First-principles data

compound; method; remark; result
amorphous Hf87Y13 oxynitride with 24% N; r²SCAN; a learned potential made the glass; dielectric constant κ (static) 21.3
B2O3–SiO2–P2O5 glass (37.6 mol% B2O3, 58.2 mol% SiO2, 4.3 mol% P2O5); r²SCAN; a learned potential made the glass; dielectric constant κ (static) 3.69
ZrO2–SiO2–HfO2–Ta2O5 glass (42.7 mol% ZrO2, 29.2 mol% SiO2, 24 mol% HfO2, 4.2 mol% Ta2O5); r2SCAN with HSE06's shift; a learned potential made the glass; "computed optical band gap (Tauc) 5.33 eV; index of refraction (n) for 633 nm light 1.942"
amorphous Zn68In32 oxide; r²SCAN; a learned potential made the glass; dielectric constant κ (static) 13.8
Al0.51Si0.49O1.43N0.21 glass; r2SCAN with HSE06's shift; a learned potential made the glass; "computed optical band gap (Tauc) 5.93 eV; index of refraction (n) for 633 nm light 1.644"
amorphous Zn65Ga19Sn16 oxide; r2SCAN+rVV10; a learned potential made the glass; "density 5.611 g/cm³; Young's modulus 95.6 GPa; ⟨CN_cation⟩ 4.51; average nearest-neighbor bond length 1.979 Å; energy of formation ΔEf -1.68 eV per atom"
In2O3–Ga2O3–SiO2 glass (54.3 mol% In2O3, 36.2 mol% Ga2O3, 9.5 mol% SiO2); r2SCAN+rVV10; a learned potential made the glass; "density 6.082 g/cm³; Young's modulus 104 GPa; ⟨CN_cation⟩ 5.14; average nearest-neighbor bond length 2.048 Å; energy of formation ΔEf -1.94 eV per atom"
Al2O3-Sc2O3 glass (molar ratio 50:50); r²SCAN; a learned potential made the glass; dielectric constant κ (static) 13.5
amorphous Al40Hf38Y22 oxide; r²SCAN; a learned potential made the glass; dielectric constant κ (static) 16.0
amorphous Ge49S27Te24; r2SCAN with HSE06's shift; "a learned potential made the glass; this method failed a lab check: Tauc gap, between like materials"; computed optical band gap (Tauc) 0.644 eV
Al0.37Hf0.35La0.28O0.69N0.66 glass; r2SCAN with HSE06's shift; a learned potential made the glass; "computed optical band gap (Tauc) 3.48 eV; index of refraction (n) for 633 nm light 2.245"
Y0.55Hf0.45O1.11N0.41 glass; r2SCAN+rVV10; a learned potential made the glass; "density 7.175 g/cm³; Young's modulus 128 GPa; ⟨CN_cation⟩ 5.90; average nearest-neighbor bond length 2.231 Å; energy of formation ΔEf -3.21 eV per atom"
Ta2O5–GeO2 glass (44.9 mol% Ta2O5, 55.1 mol% GeO2); r2SCAN with HSE06's shift; a learned potential made the glass; "computed optical band gap (Tauc) 4.95 eV; index of refraction (n) for 633 nm light 1.933"
As19Se76S5 glass (at.%); r2SCAN with HSE06's shift; a learned potential made the glass; index of refraction (n) for 1550 nm light 2.712
SnO2–SiO2–HfO2–In2O3 glass (51.5 mol% SnO2, 30.9 mol% SiO2, 14.4 mol% HfO2, 3.1 mol% In2O3); r²SCAN; a learned potential made the glass; dielectric constant κ (static) 10.9
amorphous Ge45Sb18Te37; r2SCAN with HSE06's shift; "a learned potential made the glass; this method failed a lab check: Tauc gap, between like materials"; computed optical band gap (Tauc) 0.383 eV